Simulation summary

1. WHfS3Te (P3m1), at 1 GPa: AM05 density of states within about 0.2 eV of the Fermi energy 0.394 states/eV per atom
2. ZrMoN2 (P-6m2), +2% biaxial strain in the (10-10) plane: PBEsol density of states within about 0.2 eV of the Fermi energy 0.464 states/eV per atom, energy relative to the unstrained structure 12.38 meV/atom, average of the two in-plane principal stresses (tension taken as positive) 9.353 GPa